Within r2SCAN+rVV10 on rescaled rev-vdW-DF2 geometries, subsurface H_i in Nb(110) (H coverage of 1.6 atoms/nm², most favorable site 2.15 to 4.3 Å beneath the surface) is found to have a dissolution energy of hydrogen (reference: 0.5 H2 gas, negative means exothermic) of -0.54 eV.
Within r2SCAN+rVV10 on rescaled rev-vdW-DF2 geometries, subsurface Cl_i in Ta(110) (Cl coverage of 1.6 atoms/nm², most favorable site 2.15 to 4.3 Å beneath the surface) (remark: the same calculation in rev-vdW-DF2 missed its lab check on pure metals) is found to have an energy change on inserting one Cl atom into the solid from gaseous HCl with evolution of ½ H2 gas (negative if energy is released) of 2.47 eV and a relative energy (on-surface chlorine taken as zero) of 5.21 eV.
Within BEEF-vdW on rescaled rev-vdW-DF2 geometries, subsurface interstitial O under the stepped Rh(211) surface (1.4 O atoms/nm², most stable site up to 2.15 Å deep) (remark: the same calculation in rev-vdW-DF2 missed its lab check on pure metals) is found to have an energy change on absorbing O from H2O(g) and releasing H2(g) (negative if energetically favourable) of 2.40 eV and a relative energy (on-surface oxygen taken as zero) of 2.25 eV.
Within RPBE on rescaled rev-vdW-DF2 geometries, interstitial chlorine just below the silicon-terminated (011) surface of PtSi (cell axes with b < a < c, 1.3 Cl/nm², most stable site 2.37–4.73 Å below the surface) (remark: the same calculation in rev-vdW-DF2 missed its lab check on pure metals; metastable, as a structure with a displaced host atom lies lower) is found to have an energy change on inserting one Cl atom into the solid from gaseous HCl with evolution of ½ H2 gas (negative if energy is released) of 5.42 eV and a relative energy (on-surface chlorine taken as zero) of 6.68 eV.
Within RPBE on rescaled rev-vdW-DF2 geometries, a subsurface B interstitial in Ti5Si3(0001) (Si/Ti termination) (2.1 boron atoms per nm², in the most stable of the sites lying up to 2.15 Å under the surface) (remark: the same calculation in rev-vdW-DF2 missed its lab check on pure metals) is found to have an E_abs = E(host + B) − E(host) − [E(BH3, gas) − 3/2 E(H2, gas)] of -2.25 eV and a relative energy (on-surface boron taken as zero) of -2.06 eV.
subsurface interstitial O beneath the Mo/Si-terminated tetragonal MoSi2(110) surface (1.9 oxygen atoms per nm², in the most stable of the sites lying up to 2.15 Å under the surface) was studied in BEEF-vdW on rescaled rev-vdW-DF2 geometries (remark: the same calculation in rev-vdW-DF2 missed its lab check on pure metals; a host atom moved far off its site), where its energy change on absorbing O from H2O(g) and releasing H2(g) (negative if energetically favourable) equals 1.41 eV and its relative energy (on-surface oxygen taken as zero) equals 2.34 eV.
Within r2SCAN+rVV10 on rescaled rev-vdW-DF2 geometries, a subsurface H interstitial in RuAl(110) (Al/Ru termination) (H coverage of 1.3 atoms/nm², most favorable site 2.15 to 4.3 Å beneath the surface) (remark: the same calculation in rev-vdW-DF2 missed its lab check on pure metals; the slab may have a lower magnetic state) is found to have a dissolution energy of hydrogen (reference: 0.5 H2 gas, negative means exothermic) of 0.32 eV and a relative energy (on-surface hydrogen taken as zero) of 1.12 eV.
subsurface interstitial H under the Mo(111) surface (1.9 H atoms/nm², most stable site up to 2.15 Å deep) was studied in RPBE on rescaled rev-vdW-DF2 geometries (remark: the same calculation in rev-vdW-DF2 missed its lab check on pure metals), where its dissolution energy of hydrogen (reference: 0.5 H2 gas, negative means exothermic) equals 0.62 eV and its relative energy (on-surface hydrogen taken as zero) equals 1.10 eV.
a subsurface P interstitial in TiSi(210) (Si/Ti termination) (axes b < c < a, 1.0 P atoms/nm², most stable site up to 2.15 Å deep) was studied in RPBE on rescaled rev-vdW-DF2 geometries (remark: the same calculation in rev-vdW-DF2 missed its lab check on pure metals; metastable, as a structure with a displaced host atom lies over 1 eV lower), where its E_abs = E(host + P) − E(host) − [E(PH3, gas) − 3/2 E(H2, gas)] equals 2.05 eV and its relative energy (on-surface phosphorus taken as zero) equals 2.74 eV.
subsurface B_i in Cu(100) (1.7 boron atoms per nm², in the most stable of the sites lying up to 2.15 Å under the surface) was studied in r2SCAN+rVV10 on rescaled rev-vdW-DF2 geometries (remark: the same calculation in rev-vdW-DF2 missed its lab check on pure metals; a host atom moved far off its site; metastable, as a structure with a displaced host atom lies lower), where its E_abs = E(host + B) − E(host) − [E(BH3, gas) − 3/2 E(H2, gas)] equals 0.33 eV and its relative energy (on-surface boron taken as zero) equals 0.49 eV.
interstitial boron just below the silicon-terminated (111) surface of NiSi2 (2.0 boron atoms per nm², in the most stable of the sites lying up to 2.58 Å under the surface) was studied in r2SCAN+rVV10 on rescaled rev-vdW-DF2 geometries (remark: the same calculation in rev-vdW-DF2 missed its lab check on pure metals; a host atom moved far off its site; metastable, as a structure with a displaced host atom lies lower), where its E_abs = E(host + B) − E(host) − [E(BH3, gas) − 3/2 E(H2, gas)] equals 1.68 eV and its relative energy (on-surface boron taken as zero) equals 0.72 eV.
interstitial chlorine beneath the stepped Ru(10-15) surface (Cl coverage of 1.0 atoms/nm², most favorable site 2.15 to 4.3 Å beneath the surface) was studied in BEEF-vdW on rescaled rev-vdW-DF2 geometries (remark: the same calculation in rev-vdW-DF2 missed its lab check on pure metals; metastable, as a structure with a displaced host atom lies over 1 eV lower), where its energy change on inserting one Cl atom into the solid from gaseous HCl with evolution of ½ H2 gas (negative if energy is released) equals 7.00 eV and its relative energy (on-surface chlorine taken as zero) equals 8.82 eV.
Within RPBE on rescaled rev-vdW-DF2 geometries, subsurface interstitial H under the Si-terminated C49-TiSi2(021) surface (axes a < c < b, 1.2 H atoms/nm², most stable site 2.37 to 4.73 Å deep) (remark: the same calculation in rev-vdW-DF2 missed its lab check on pure metals; the real surface would probably be partly covered by its own adatoms) is found to have a dissolution energy of hydrogen (reference: 0.5 H2 gas, negative means exothermic) of 1.02 eV and a relative energy (on-surface hydrogen taken as zero) of 1.25 eV.
Within RPBE on rescaled rev-vdW-DF2 geometries, subsurface P_i in Ir(100) (P coverage of 1.7 atoms/nm², most favorable site 2.15 to 4.3 Å beneath the surface) (remark: the same calculation in rev-vdW-DF2 missed its lab check on pure metals; the real surface reconstructs, unlike this one; a host atom moved far off its site) is found to have an E_abs = E(host + P) − E(host) − [E(PH3, gas) − 3/2 E(H2, gas)] of 1.69 eV.